Simulation summary

## InGaZnO₄ in the amorphous state, Ga atom (neighbours O at 1.81, 1.84, 1.86 and 1.91 Å; nearest metal Zn at 3.10 Å; 2.97 Å from the defect) at interstitial H (charge 0; as H on metal; nearest metals Zn at 1.6 Å, In at 2.0 Å, Zn at 2.5 Å, Zn at 2.7 Å and Ga at 3.0 Å)
r²SCAN results
remark: a learned potential made the glass; the structure isn't a minimum in HSE06; this form is never the stable one in HSE06
integrated s spin density within the atom's PAW sphere: -0.001 electrons
α minus β p-electron population in the atom's PAW sphere: -0.002 electrons
d-orbital spin population in the atom's PAW sphere: 0.000 electrons

## amorphous gallium zinc oxide with an atomic Ga:Zn ratio of 1:5, Zn atom (neighbours O at 1.93, 1.94 and 2.00 Å; nearest metal Zn at 2.88 Å; 1.99 Å from the defect) at an O vacancy holding one H (charge 0; as H on metal; the missing O was bonded to 1 Ga and 3 Zn; nearest metals Ga at 1.7 Å, Zn at 2.0 Å, Zn at 2.0 Å, Zn at 2.2 Å and Zn at 3.1 Å)
HSE06 on r²SCAN geometries results
remark: a learned potential made the glass; this form is never the stable one in HSE06
integrated s spin density within the atom's PAW sphere: 0.025 electrons
α minus β p-electron population in the atom's PAW sphere: 0.039 electrons
d-orbital spin population in the atom's PAW sphere: 0.014 electrons

## amorphous In-Ga-Zn-O (In:Ga:Zn = 1:3:2), O atom (neighbours Ga at 1.90 Å (which has 3 O), Ga at 1.93 Å (4 O), Zn at 2.11 Å (4 O), Ga at 2.21 Å (5 O); 2.8 Å from the defect) at an O vacancy (charge +1; the missing O was bonded to 1 Ga and 3 Zn; nearest metals Zn at 1.4 Å, Ga at 1.6 Å, Ga at 3.2 Å, Zn at 3.2 Å and Ga at 3.6 Å)
HSE06 on r²SCAN geometries results
remark: a learned potential made the glass; this form is never the stable one in HSE06
integrated s spin density within the atom's PAW sphere: 0.004 electrons
α minus β p-electron population in the atom's PAW sphere: 0.048 electrons

## amorphous gallium zinc oxide with an atomic Ga:Zn ratio of 1:1, Zn atom (neighbours O at 1.95, 2.00, 2.07 and 2.14 Å; nearest metal Ga at 2.98 Å; 4.01 Å from the defect) at an O vacancy (charge +1; the missing O was bonded to 2 Ga and 1 Zn; nearest metals Ga at 1.5 Å, Ga at 2.0 Å, Zn at 2.1 Å, Ga at 3.3 Å and Ga at 3.4 Å)
r²SCAN results
remark: a learned potential made the glass; this form is never the stable one in HSE06
integrated s spin density within the atom's PAW sphere: 0.003 electrons
α minus β p-electron population in the atom's PAW sphere: 0.002 electrons
d-orbital spin population in the atom's PAW sphere: 0.002 electrons

## Ga₂O₃ in the amorphous state, Ga atom (neighbours O at 1.81, 1.86, 1.86 and 1.86 Å; nearest metal Ga at 2.78 Å; 4.67 Å from the defect) at an O vacancy (charge +1; the missing O was bonded to 3 Ga; nearest metals Ga at 1.7 Å, Ga at 2.5 Å, Ga at 2.6 Å, Ga at 3.6 Å and Ga at 3.6 Å)
LAK on r²SCAN geometries results
remark: a learned potential made the glass; this form is never the stable one in HSE06
integrated s spin density within the atom's PAW sphere: 0.002 electrons
α minus β p-electron population in the atom's PAW sphere: 0.002 electrons
d-orbital spin population in the atom's PAW sphere: 0.001 electrons

## amorphous In-Ga-Zn-O (In:Ga:Zn = 4:1:1), In atom (neighbours O at 2.11, 2.11, 2.12, 2.14 and 2.22 Å; nearest metal In at 3.25 Å; 2.69 Å from the defect) at interstitial H (charge 0; as H on metal; nearest metals Zn at 1.7 Å, In at 2.5 Å, In at 2.7 Å, Zn at 2.9 Å and In at 3.1 Å)
HSE06 on r²SCAN geometries results
remark: a learned potential made the glass; the structure isn't a minimum in HSE06; this form is never the stable one in HSE06
integrated s spin density within the atom's PAW sphere: -0.003 electrons
α minus β p-electron population in the atom's PAW sphere: -0.003 electrons
d-orbital spin population in the atom's PAW sphere: -0.001 electrons

## amorphous In-Ga-Zn oxide (In:Ga:Zn = 1:2:1), O atom (neighbours Ga at 1.82 Å (which has 4 O), Zn at 1.99 Å (4 O), In at 2.16 Å (4 O); 3.06 Å from the defect) at an O vacancy (charge +1; the missing O was bonded to 1 In and 2 Ga; nearest metals Ga at 1.7 Å, In at 1.8 Å, Ga at 2.8 Å, Zn at 3.3 Å and Ga at 3.4 Å)
LAK on r²SCAN geometries results
remark: a learned potential made the glass; this form is never the stable one in HSE06
integrated s spin density within the atom's PAW sphere: 0.005 electrons
α minus β p-electron population in the atom's PAW sphere: 0.074 electrons

## amorphous In-Ga-Zn oxide (In:Ga:Zn = 1:3:6), In atom (neighbours O at 2.08, 2.12, 2.14, 2.14 and 2.20 Å; nearest metal Zn at 3.24 Å; 4.13 Å from the defect) at interstitial H (charge 0; as H on metal; nearest metals Zn at 1.7 Å, Zn at 1.7 Å, Ga at 2.5 Å, Zn at 2.9 Å and In at 3.4 Å)
r²SCAN results
remark: a learned potential made the glass; the structure isn't a minimum in HSE06; this form is never the stable one in HSE06
integrated s spin density within the atom's PAW sphere: -0.001 electrons
α minus β p-electron population in the atom's PAW sphere: 0.001 electrons
d-orbital spin population in the atom's PAW sphere: 0.001 electrons

## amorphous In-Ga-Zn oxide (In:Ga:Zn = 3:1:1), Zn atom (neighbours O at 1.97, 2.00, 2.10 and 2.18 Å; H at 1.70 Å; nearest metal In at 3.16 Å; 1.7 Å from the defect) at interstitial H (charge 0; as H on metal; nearest metals Zn at 1.7 Å, Zn at 2.0 Å, In at 2.9 Å, In at 3.0 Å and In at 3.2 Å)
HSE06 on r²SCAN geometries results
remark: a learned potential made the glass; the structure isn't a minimum in HSE06; this form is never the stable one in HSE06
integrated s spin density within the atom's PAW sphere: 0.006 electrons
α minus β p-electron population in the atom's PAW sphere: 0.025 electrons
d-orbital spin population in the atom's PAW sphere: 0.053 electrons

## amorphous gallium zinc oxide with an atomic Ga:Zn ratio of 1:2, Zn atom (neighbours O at 1.94, 1.94, 1.99 and 2.14 Å; nearest metal Ga at 2.80 Å; 3.04 Å from the defect) at an O vacancy holding one H (charge 0; as H on metal; the missing O was bonded to 1 Ga and 2 Zn; nearest metals Ga at 1.8 Å, Zn at 1.9 Å, Zn at 2.1 Å, Zn at 3.0 Å and Ga at 3.4 Å)
LAK on r²SCAN geometries results
remark: a learned potential made the glass; this form is never the stable one in HSE06
integrated s spin density within the atom's PAW sphere: 0.002 electrons
α minus β p-electron population in the atom's PAW sphere: 0.003 electrons
d-orbital spin population in the atom's PAW sphere: 0.002 electrons

## amorphous In-Zn oxide (In:Zn = 2:1), In atom (neighbours O at 2.08, 2.14, 2.15, 2.16, 2.19 and 2.54 Å; nearest metal In at 3.07 Å; 5.44 Å from the defect) at an O vacancy (charge +1; the missing O was bonded to 4 In; nearest metals In at 2.0 Å, In at 2.3 Å, In at 2.4 Å, In at 2.8 Å and Zn at 3.7 Å)
r²SCAN results
remark: a learned potential made the glass; the structure isn't a minimum in HSE06; it may ionize in a larger cell; this form is never the stable one in HSE06
integrated s spin density within the atom's PAW sphere: 0.002 electrons
α minus β p-electron population in the atom's PAW sphere: 0.001 electrons
d-orbital spin population in the atom's PAW sphere: 0.001 electrons